Calculated properties

With DFT (LDA), we obtain for a neutral Sn interstitial in Si2GeSn (space group P-4m2) (under +2% of biaxial strain in the (001) plane, 32-atom cell, from the pure elements) (remark: doubtful: it includes the strain energy of another functional's geometry) a formation energy E_f of 2.8 eV. With DFT-PBEsol, we obtain for a neutral Li interstitial in Cd5ZnS3Se3 (space group P3m1) (48-atom cell, from the pure elements) a formation energy E_f of -0.4 eV. With PET-OMat-S (machine-learned potential), we obtain for a V_In⁰ center in hexagonal Mg3ZnIn2 (space group P-62m, #189) (36-site supercell, all Δμ = 0 relative to the elemental phases) a formation energy E_f of 0.5 eV. Calculations on a V_Mo⁰ center in hexagonal TiMoSe2Te2 (space group P-6m2, #187) (24-site supercell, all Δμ = 0 relative to the elemental phases) with rev-vdW-DF2 yield a formation energy E_f of 4.8 eV. Calculations on a Bi_Se⁰ center (site 6 of 6) in monoclinic BiSb3Se6 (space group Cm, #8) (30-site supercell, all Δμ = 0 relative to the elemental phases) with SevenNet-l3i5+D3(BJ) (machine-learned potential) yield a formation energy E_f of 1.6 eV. With PET-OMat-S (machine-learned potential), we obtain for a Cu_Si⁰ center in tetragonal CuAlSiSe4 (space group I-4, #82) (35-site supercell, all Δμ = 0 relative to the elemental phases) a formation energy E_f of 2.0 eV. Calculations on a Co_V⁰ center in half-Heusler VCoSb (24-site supercell, all Δμ = 0 relative to the elemental phases) with DFT-PBEsol (remark: doubtful) yield a formation energy E_f of 0.5 eV. With DFT (LDA), we obtain for a neutral Ga vacancy (site 1 of 6) in Ga3As2Sb (space group Cm) (36-atom cell, from the pure elements) (remark: doubtful: it includes the strain energy of another functional's geometry) a formation energy E_f of 2.9 eV.